First-principles data

an ordered In0.75Ga0.25Sb(211) slab (space group I-42m) was studied in r2SCAN+rVV10, where its surface formation energy equals 0.7 J/m².

an AgGaTeSe(101) slab (space group I2_12_12_1) was studied in r2SCAN+rVV10, where its surface formation energy equals 0.5 J/m².

Within r²SCAN, a Ba4LaO5(001) slab (space group I4) is found to have a surface formation energy of 0.4 J/m².

The (201) surface of POBr3 (space group Pnma) was studied in r2SCAN+rVV10, where its surface formation energy equals 0.1 J/m².

a Ba3In4O9(02-27) slab (space group R32) was studied in r2SCAN+rVV10, where its surface formation energy equals 1.1 J/m².

Within r²SCAN, the (010) surface of Zr2Pd2Au (space group Cmcm) is found to have a surface formation energy of 1.5 J/m².

Within r²SCAN, a TiVB4(10-13) slab (space group P6/mmm) is found to have a surface formation energy of 3.1 J/m².

Within r²SCAN, the (11-20) surface of Li4Sn3O8 (space group R-3m) is found to have a surface formation energy of 0.3 J/m².

Within r²SCAN, the (110) surface of Sc6Al2N (space group Fm-3m) is found to have a surface formation energy of 1.6 J/m².

a Ca2Rh12Sb7(21-31) slab (space group P-6) was studied in r²SCAN, where its surface formation energy equals 1.3 J/m².

Within r2SCAN+rVV10, the (11-1) surface of Ag2HgSiTe3Se (space group Cm) is found to have a surface formation energy of 0.4 J/m².

The (110) surface of SrNdAlO4 (space group I4mm) was studied in r2SCAN+rVV10, where its surface formation energy equals 1.6 J/m².